{"compound": "Cu₃SbTe₄", "space_group": "I-42m, tetragonal", "system": "(100) face, film 15.1 angstroms in thickness", "method": "SOGGA", "remark": "doubtful: it includes the strain energy of another functional's geometry", "γ_surf [J/m^2]": 0.55}
{"compound": "Ga₂Mg₃Ba", "space_group": "C2/m, monoclinic", "system": "(100) face, film 7.7 angstroms in thickness", "method": "MS1", "remark": "doubtful: it includes the strain energy of another functional's geometry", "γ_surf [J/m^2]": 0.67}
{"compound": "Al₁₂Re", "space_group": "Im-3, cubic", "system": "(001) face, film 7.5 angstroms in thickness", "method": "PET-OMAD-S (machine-learned potential)", "γ_surf [J/m^2]": 1.21}
{"compound": "Sn₂IrRhBa", "space_group": "P4/nmm, tetragonal", "system": "(100) face, film 4.6 angstroms in thickness", "method": "r²SCAN", "γ_surf [J/m^2]": 0.82}
{"compound": "CsBr₃", "space_group": "R-3m, rhombohedral", "system": "(11-20) face, film 6.4 angstroms in thickness", "method": "r²SCAN", "γ_surf [J/m^2]": 0.08}
{"compound": "In₈AuPd₆", "space_group": "R-3, rhombohedral", "system": "(11-20) face, film 7.8 angstroms in thickness", "method": "r2SCAN+SOC", "remark": "doubtful: it includes the strain energy of another functional's geometry", "γ_surf [J/m^2]": 1.14}
{"compound": "VW3Cr4", "space_group": "P4/mmm", "system": "(110) surface, 8.4 Å film", "method": "HSE06", "remark": "doubtful: it includes the strain energy of another functional's geometry", "γ_surf [J/m^2]": 3.73}
{"compound": "Ni₂PdPt", "space_group": "R3m, rhombohedral", "system": "(11-20) face, film 6.7 angstroms in thickness", "method": "SevenNet-0 (machine-learned potential)", "γ_surf [J/m^2]": 1.86}
{"compound": "MnZrP", "space_group": "Pnma, orthorhombic", "system": "(010) face, film 3.6 angstroms in thickness", "method": "PBEsol", "γ_surf [J/m^2]": 2.52}
{"compound": "Ir₃Sc₄", "space_group": "R-3m, rhombohedral", "system": "(0001) face, film 14.6 angstroms in thickness", "method": "PBEsol", "γ_surf [J/m^2]": 1.15}
{"compound": "MoNbN₂", "space_group": "P6₃/mmc, hexagonal", "system": "(11-20) face, film 7.2 angstroms in thickness", "method": "LDA", "remark": "doubtful: it includes the strain energy of another functional's geometry", "γ_surf [J/m^2]": 3.21}
{"compound": "NbAlCa₂O₆", "space_group": "P2₁/c, monoclinic", "system": "(010) face, film 5.4 angstroms in thickness", "method": "r²SCAN", "γ_surf [J/m^2]": 1.28}